We ran HSE06 on tetragonal YPt₂Zn (#123) and found that its Debye temperature from elastic constants is 215.5 K.
We ran PET-OMat-S (machine-learned potential) on triclinic AgMnInSe₃ (#1) and found that its Debye temperature from elastic constants is 170.3 K.
We ran PBEsol on trigonal TlCdInCl₆ (#149) and found that its Debye temperature from elastic constants is 143.5 K.
We ran PBEsol on Al5P4Sb (R3m) and found that its Debye temperature from elastic constants is 431.3 K.
When trigonal Cd₂Be₄S₃Se₃ (#156) is calculated with PBEsol, the Debye temperature from elastic constants is 351.9 K.
We ran PBEsol on YAuAgAl (F-43m) and found that its Debye temperature from elastic constants is 152.6 K.
We ran PET-OMAD-S (machine-learned potential) on orthorhombic CGe₂Si₂ (#44) and found that its Debye temperature from elastic constants is 477.4 K.
When InGa2BAs4 (Pm) is calculated with MACE-MPA-0 (machine-learned potential), the Debye temperature from elastic constants is 283.6 K.
When tetragonal CsMgAgTe₂ (#119) is calculated with PBEsol, the Debye temperature from elastic constants is 159.4 K.
We ran PBEsol on trigonal LuBiO₂S (#156) and found that its Debye temperature from elastic constants is 323.6 K.
When orthorhombic V₂Fe (#70) is calculated with PBEsol, the Debye temperature from elastic constants is 453.8 K.
We ran PBEsol+SOC on monoclinic Hg₃AsClI₂ (#6) and found that its Debye temperature from elastic constants is 100.1 K.
We ran PET-OMAD-S (machine-learned potential) on triclinic LuScBiTe (#1) and found that its Debye temperature from elastic constants is 182.9 K.
We ran PBEsol on trigonal AlSnO₃ (#162) and found that its Debye temperature from elastic constants is 437.5 K.
We ran PBEsol on tetragonal Mo₂RuNi (#123) and found that its Debye temperature from elastic constants is 484.4 K.
When tetragonal Mg₂TiSn (#123) is calculated with HSE06, the Debye temperature from elastic constants is 412.7 K.